Calculated properties

| compound | case | theory | shortest bond length Co-Si [Å] | longest bond length Co-Si [Å] | bond length Co-N (to the adsorbate) [Å] |
|---|---|---|---|---|---|
| bare CoSi2(111), ending in a Si-Co-Si trilayer | surface Co atom (bonded to 7 Si, and to N of the adsorbate; 0.2 Å below the adsorbate-free surface's top heavy atom) beside intact adsorbed N2, coverage 0.91 per nm² | r²SCAN+rVV10 | 2.32 | 2.60 | 1.81 |